DFT results

At the r²SCAN level, Ba2TiTaO6 [Fm-3m] (3 GPa) shows a computed band gap of 0.0 eV.
At the HSE level, Y4RuNi3 [I4/mmm] (-1.5% equibiaxial strain in (001)) shows a computed band gap of 0.0 eV.
At the HSE level, Cs2RbAsF6 [Fm-3m] ((110) biaxial strain, ε_∥ = +2.4%, ε_⊥ = 0) shows a computed band gap of 5.7 eV.
At the HSE level, Mg3Y4Ag [P4/mmm] shows a computed band gap of 0.0 eV.
At the SCAN+rVV10 level, CuZnAs [P63mc] shows a computed band gap of 0.0 eV.
As measured, unstrained WSe2 (P63/mmc) has a band gap of 1.16 eV (single crystal, indirect, photocurrent spectroscopy). At the HSE level, 2H-WSe2 [P63/mmc] (+1.12% shear strain between [1-100] and [11-20]) shows a computed band gap of 1.5 eV.
At the HSE level, Ga2AlB2P5 [R3m] shows a computed band gap of 1.4 eV.
According to HSEsol, tetragonal Mg2TiO4 has a computed band gap of 5.2 eV.
At the HSE level, MoSn3S4Se4 [P3m1] shows a computed band gap of 0.0 eV.
Experimentally, CaGa2S4 (orthorhombic, Fddd) has a band gap of 4.2 eV. According to GW (G0W0@HSE06), CaGa2S4 [I422] has a computed band gap of 4.6 eV.
At the GGA-PBEsol level, Lu3YO6 [R-3] (constrained to the Lu3ScO6 lattice) shows a computed band gap of 3.9 eV.
According to HISS+SOC, Ti5Zn3 [Cmmm] has a computed band gap of 0.0 eV.
At the HSE level, ordered SrS0.25Se0.75 [P4/mmm] shows a computed band gap of 3.1 eV.
At the WC level, an ultrathin sheet of GaB3N2P2 (in-plane uniaxial ε = -1%, ⊥ shortest lattice translation) shows a computed band gap of 1.7 eV.
At the rev-vdW-DF2 level, WTi2S4Se2 [P-6m2] shows a computed band gap of 0.0 eV.
At the evGW@r²SCAN level, ordered LaSc1.5Ga0.5N3 [Pm] shows a computed band gap of 0.8 eV.
According to vdW-DF-cx, RbLiMoO4 [P31c] (on the lattice of RbLiCrO4) has a computed band gap of 4.3 eV.
At the HSE level, Co2PtPd [P4/mmm] (↑↓↑↓ spin stacking of (100) planes) shows a computed band gap of 0.0 eV.
At the HSE level, Ga4AlInN6 [Cmmm] shows a computed band gap of 1.4 eV.
At the r²SCAN+rVV10 level, CuMn2NbO6 [R3] shows a computed band gap of 0.7 eV.
At the HSE level, In4Al3As6Sb [R3m] shows a computed band gap of 0.8 eV.
At the HSE level, In2AlP3 [C2/m] (+0.75% equibiaxial strain in (001)) shows a computed band gap of 0.0 eV.
At the WC level, ordered Mg0.2Cd0.4Hg0.4Se [I-4m2] (+1.6% equibiaxial strain in (001)) shows a computed band gap of 0.2 eV.
At the r²SCAN level, Pt7Pb [Fm-3m] (-1% biaxial strain in the (110) plane) shows a computed band gap of 0.0 eV.